* orthorhombic EuZnCuGa2 in #24: PET-OMat-S (machine-learned potential) atomic volume 19 Å3/atom
* orthorhombic NaLi2BiO4 in #69: PBEsol (remark: doubtful: it relaxed to a cell whose proportions differ from the given one's by over 8%) atomic volume 11 Å3/atom
* triclinic Ta2Au in #2: PET-OMat-S (machine-learned potential) atomic volume 18 Å3/atom
* monoclinic ordered PbS0.4Se0.2Te0.4 in #12: r²SCAN atomic volume 30 Å3/atom
* monoclinic La2CoGe2 in #12: PBEsol atomic volume 22 Å3/atom
* YWO4 in Cmmm: MACE-MPA-0 (machine-learned potential) atomic volume 14 Å3/atom
* antiperovskite Sr3NSb in #221: PBEsol atomic volume 27 Å3/atom
* monoclinic niobium diphosphide (NbP2) in #12: r²SCAN atomic volume 16 Å3/atom
* monoclinic ZrNb3Fe4P4 in #6: r²SCAN atomic volume 13 Å3/atom
* monoclinic Ni6AuZn5 in #10: MACE-MPA-0 (machine-learned potential) atomic volume 13 Å3/atom
* rhombohedral RbNa2Au3BiSb in #160: PBEsol atomic volume 27 Å3/atom
* orthorhombic BaAg2InSn in #44: PBEsol atomic volume 26 Å3/atom
* YBi3O4Se2 in Amm2: SG4 atomic volume 18 Å3/atom
* tetragonal BSi2P in #122: PBEsol atomic volume 15 Å3/atom
* tetragonal VCo2Ge in #139: SevenNet-0 (machine-learned potential) (remark: doubtful: it relaxed to a cell whose proportions differ from the given one's by over 8%) atomic volume 12 Å3/atom
* trigonal ordered Cd0.75Hg0.25S0.5Te0.5 in #156: r²SCAN atomic volume 30 Å3/atom